First-principles data

the gas-phase protolysis VCl4 + CH3OH → V(CH3O)Cl3 + HCl by transition-state theory with Eckart tunneling on ωB97M-V//ωB97X-D3(BJ) (remark: this method missed its lab check on rates) => decadic logarithm of the reaction rate constant in cm³ per molecule per second at 100 °C in the high-pressure limit -15.9, decadic logarithm of the reaction rate constant in cm³ per molecule per second at 200 °C in the high-pressure limit -15.4, decadic logarithm of the reaction rate constant in cm³ per molecule per second at 300 °C in the high-pressure limit -15.0, decadic logarithm of the reaction rate constant in cm³ per molecule per second at 400 °C in the high-pressure limit -14.7
gas-phase ligand-exchange reaction TaH(CH3O)4 + SiH4 → TaH2(CH3O)3 + SiH3OCH3 by transition-state theory with Eckart tunneling on r²SCAN-D4//ωB97X-D3(BJ) (remark: not checked against measurements) => decadic logarithm of the reaction rate constant in cm³ per molecule per second at 100 °C in the high-pressure limit -19.7, decadic logarithm of the reaction rate constant in cm³ per molecule per second at 200 °C in the high-pressure limit -18.5, decadic logarithm of the reaction rate constant in cm³ per molecule per second at 300 °C in the high-pressure limit -17.7, decadic logarithm of the reaction rate constant in cm³ per molecule per second at 400 °C in the high-pressure limit -17.1